First-principles data

We ran RPBE ΔSCF on r2SCAN+rVV10 geometries on a surface Ir atom (bonded to H, O and 9 Ir; 1.2 Å below the adsorbate-free surface's top heavy atom; one of 2 alike) beside reacted SiH4 (split into SiH2 (on Ir and O) and 2 × H (on Ir)) on Ir(111)-(2×2)-O (θ = 1/4, fcc sites) (surface coverage 0.98 nm⁻²) (remark: its lab check passed, but had no case like this; other products may be lower) and found that its core-level Ir 4f7/2 binding energy (from the Fermi level, calibrated to one measured line) is 60.63 eV and its core-level Ir 4f7/2 binding-energy shift (relative to the substrate's own line) is -0.18 eV.